cubic SrF2, indium dopant on a strontium site, sublattice concentration 1/8 by WC => calculated maximum gap around the Fermi energy 3.632 eV, calculated energy gap between occupied and unoccupied states 0.163 eV
2H-MoTe2 by LDA => CBM effective mass 0.50 mₑ
KLiSnN2 (space group No. 115), indium dopant on a tin site, 16.7% In doping by PBEsol (remark: doubtful: two programs disagree under PBEsol) => total magnetic moment per cell 1 Bohr magnetons
HfSnS4 (space group Imma) by PBE => unit-cell parameter a 7.324 Å, lattice constant b 7.428 Å, unit-cell edge length c 10.62 Å, ρ_calc 4.893 g/cm³, average nearest-neighbor distance 2.567 Å, separation of the closest pair of atoms 2.551 Å
SnGe2O6 (001) surface (space group No. 15), 10.6 Å thick film by LAK => electron affinity (EA) 5.61 eV
C54 TiSi2 (001) surface, 8.5 Å thick film by PW91 => work function Φ 3.73 eV [measured: TiSi2 (Fddd): work function = 4 eV (approximate mid-value of reported values)]
TaVO4 (space group No. 65), chlorine dopant on an oxygen site (next to 1 Ta and 2 V), 12.5% Cl doping by PBEsol (remark: doubtful: the cells may differ in a second way, such as a distortion that only some of them made, so their differences needn't come from the stated change) => unit-cell parameter a 7.135 Å, lattice constant b 6.515 Å, unit-cell edge length c 2.994 Å, mean dopant-site bond length (CN = 3) 2.443 Å, ΔV/V (per-atom volumes) 6.739 %
ordered Cd0.5Zn0.5S0.5Se0.5 (space group No. 160), neutral zinc vacancy defect, 28-atom host supercell by LDA => total magnetic moment per cell 0.000 Bohr magnetons, max. atomic spin moment ms 0.000 Bohr magnetons
Ag2CO3 (space group P21/m), (001) surface, 14.8 Å film by r2SCAN => electron affinity (EA) 5.35 eV
ordered SnS1.5Se0.5 (space group No. 156), neutral selenium vacancy defect, 24-atom host supercell by LDA => calculated energy gap between occupied and unoccupied states 0.000 eV
ordered Hg0.6Zn0.4Se0.2Te0.8 (space group No. 8), neutral copper at an interstitial site, 30-atom host supercell by PW91 => calculated energy gap between occupied and unoccupied states 0.000 eV
Ni3Ga4 (space group C2/m) by PBEsol => unit-cell parameter a 11.43 Å, lattice constant b 3.779 Å, unit-cell edge length c 4.785 Å, ρ_calc 7.630 g/cm³, average nearest-neighbor distance 2.402 Å, β angle of the conventional unit cell 106.6 °